HSE06 gives a neutral missing Nb atom (next to 1 Ir, 12 Mn and 3 Nb) in Nb3Mn8Ir (space group No. 156) (36-atom supercell) a density of states within about 0.4 eV of the Fermi level of 0.761 states/eV per atom.

PBEsol gives a sheet of VSe2 a density of states within about 0.4 eV of the Fermi level of 0.447 states/eV per atom, a spin polarisation near the Fermi level of 1.87 % and a largest spin moment on one atom of 0.865 μB.

BEEF-vdW gives a neutral Ta vacancy in ScTaFe4 (space group F-43m) (24-atom cell) a density of states within about 0.4 eV of the Fermi level of 0.924 states/eV per atom, a spin polarisation near the Fermi level of -9.65 %, a net spin moment of the cell of 25.21 μB and a largest spin moment on one atom of 1.950 μB.

LDA gives Ti2MoNi (space group No. 123) a density of states within about 0.4 eV of the Fermi level of 0.937 states/eV per atom.

r2SCAN predicts that Cl on the S site (4-fold site) in Sc3S4 (space group No. 2) (1 out of 16) has a density of states within about 0.4 eV of the Fermi level of 0.348 states/eV per atom.

TASK predicts that Sr2Ni2S5O (space group No. 38) has a density of states within about 0.4 eV of the Fermi level of 0.388 states/eV per atom.

r2SCAN gives Ge on the Sn site in AgCu4Sn (space group No. 216) (1 out of 4) a density of states within about 0.4 eV of the Fermi level of 0.363 states/eV per atom.

LDA predicts that ScTiIrCo (space group No. 216) has a density of states within about 0.4 eV of the Fermi level of 0.789 states/eV per atom, a spin polarisation near the Fermi level of 6.29 % and a largest spin moment on one atom of 0.598 μB.

r2SCAN gives a neutral missing Zr atom (site 1 of 3) in Hf2Zr4CN5 (space group No. 47) (48-atom supercell) a density of states within about 0.4 eV of the Fermi level of 0.272 states/eV per atom.

WC predicts that Ag2Al (space group No. 189) has a density of states within about 0.4 eV of the Fermi level of 0.268 states/eV per atom.

r2SCAN predicts that Pt on the Pd site in LaYPd2 (space group No. 123) (1 out of 16) has a density of states within about 0.4 eV of the Fermi level of 0.732 states/eV per atom.

r2SCAN gives a neutral C vacancy in Zr2VCN2 (space group P3m1) (24-atom cell) (remark: doubtful: the cells may be in different spin or electronic states, so their differences needn't come from the stated change) a density of states within about 0.4 eV of the Fermi level of 0.315 states/eV per atom.

HISS predicts that B on the Te site in NiAs-type ScTe (12.5% B doping) has a density of states within about 0.4 eV of the Fermi level of 0.379 states/eV per atom.

r2SCAN gives Ti on the Cr site in Cr2Pt9Cu (space group No. 123) (1 out of 8) a density of states within about 0.4 eV of the Fermi level of 0.985 states/eV per atom, a spin polarisation near the Fermi level of 30.52 %, a net spin moment of the cell of 21.54 μB and a largest spin moment on one atom of 3.183 μB.

PBEsol gives YZr2Pt9 (space group P4/mmm) a density of states within about 0.4 eV of the Fermi level of 0.354 states/eV per atom.

r2SCAN+D4+SOC gives CaLa2AgAu5 (space group No. 38) a density of states within about 0.4 eV of the Fermi level of 0.584 states/eV per atom.

r2SCAN gives Y on the Hf site in ordered Hf0.5Zr0.5Zn2 (space group No. 216) (1 out of 4) a density of states within about 0.4 eV of the Fermi level of 0.880 states/eV per atom.

optPBE-vdW gives Hf3Co4Si4 (space group No. 71) a density of states within about 0.4 eV of the Fermi level of 0.653 states/eV per atom.

rev-vdW-DF2 predicts that Sn substituting for Ge (next to 2 Ge, 2 Ni and 4 Pd) in Pd3NiGe4 (space group Pm) (1 in 16) has a density of states within about 0.4 eV of the Fermi level of 0.306 states/eV per atom.

r2SCAN+SOC gives Ca substituting for Ba in Ba2LaPd4Sn3 (space group C222) (1 in 6) a density of states within about 0.4 eV of the Fermi level of 0.558 states/eV per atom.

PBEsol gives Na on the Fe site in FeSi2 (space group No. 123) (25% Na doping) a density of states within about 0.4 eV of the Fermi level of 0.424 states/eV per atom, a spin polarisation near the Fermi level of 16.94 %, a net spin moment of the cell of 1.551 μB and a largest spin moment on one atom of 0.710 μB.

LDA predicts that a neutral missing Au atom (4-fold site) in Ba2Au3Sn4Ge (space group No. 115) (30-atom supercell) has a density of states within about 0.4 eV of the Fermi level of 0.422 states/eV per atom.

OFR2 gives a neutral missing Zr atom (14-fold site) in Zr6IrTe2 (space group No. 157) (27-atom supercell) a density of states within about 0.4 eV of the Fermi level of 0.763 states/eV per atom.

HSE06 predicts that Au2Ag2Ga (space group C2/c) has a density of states within about 0.4 eV of the Fermi level of 0.261 states/eV per atom.

r2SCAN gives Sn5Ge7 (space group No. 8) a density of states within about 0.4 eV of the Fermi level of 0.063 states/eV per atom.

TM gives TaReSi (space group P31m) a density of states within about 0.4 eV of the Fermi level of 0.548 states/eV per atom.

HISS predicts that Y2Fe2CSi2 (space group No. 12) has a density of states within about 0.4 eV of the Fermi level of 0.264 states/eV per atom.

HSE06 gives Mn on the In site in Nb3In (space group No. 223) (1 out of 8) a density of states within about 0.4 eV of the Fermi level of 0.914 states/eV per atom.

r2SCAN gives LaPo (space group No. 225) a density of states within about 0.4 eV of the Fermi level of 0.739 states/eV per atom.

r2SCAN+rVV10 gives a neutral missing Te atom (site 1 of 3) in Ti2MnTe6 (space group No. 164) (36-atom supercell) a density of states within about 0.4 eV of the Fermi level of 0.389 states/eV per atom, a spin polarisation near the Fermi level of 25.28 %, a net spin moment of the cell of 14.26 μB and a largest spin moment on one atom of 3.953 μB.

r2SCAN predicts that Mg substituting for In (site 1 of 2) in Ca2In3 (space group Fdd2) (1 in 18) has a density of states within about 0.4 eV of the Fermi level of 0.469 states/eV per atom.

r2SCAN predicts that AgPd11Cu4B2 (space group Pm) (close pair) (remark: doubtful: the cells may differ in a second way, such as a distortion that only some of them made, so their differences needn't come from the stated change) has a density of states within about 0.4 eV of the Fermi level of 0.420 states/eV per atom and an interaction energy of the pair (negative for attraction) of -0.254 eV.